Simulation summary

Task: estimate the rev-vdW-DF2 result for solid Fe2(hmds)2(NHtBu)2 (molecular crystal, space group P21/c, 2 formula units per primitive cell, an ordered model of a disordered crystal) (remark: the crystal's bond lengths may be wrong, to judge by measurements).
Answer: mean r(Fe–N) 1.943 Å, mean bridged Fe-Fe distance 2.448 Å, closest intermolecular C···H contact 2.73 Å, shortest H···H contact between neighboring molecules 2.39 Å and shortest C···C contact between neighboring molecules 3.62 Å